r²SCAN gives AgAuO2 in P2_1/c a shear modulus of 21 GPa and a Young's modulus of 58 GPa. r²SCAN gives Ba2Ir3O8 in C2/m a formation energy of -1.58 eV/atom. r²SCAN predicts that CaNi5Si3 in Pnma has a volume of 12.8 Å³/atom. r²SCAN predicts that the (010) surface of Lu15YO16Se8 in Cm has a surface energy of 1.12 J/m2. HSE predicts that NaCuMnSe2 in P3m1 has a calculated band gap of 1.84 eV. r²SCAN+U+rVV10 gives Co5Te4O11Cl4 in P-1 an exfoliation energy of 18.5 meV/Å². r²SCAN predicts that TaMn3Ni12 in Im-3m has a largest atomic moment of 3.64 μB, a magnetisation of 1.06 T, a size of the spin polarisation at Fermi level of 24 % and a lead of parallel spins over the best other order of 46 meV per magnetic atom. r²SCAN gives a (110) slab of MnFe3Al4 in P4/mmm a surface energy of 1.83 J/m2.